Simulation summary

Task: estimate the LDA on r2SCAN+rVV10 geometries result for a freestanding HfO2 membrane with (001) faces and 6 cation layers, derived from the monoclinic P21/c polymorph (2×1 cell, bare, doped with 1 Al for Hf and 1 interstitial H per 53 Å² cell, dopants in the second cation layer) (remark: the same calculation in r2SCAN+rVV10 missed its lab check).
Answer: E_seg (referenced to the film center, negative if favorable) -0.373 eV per Al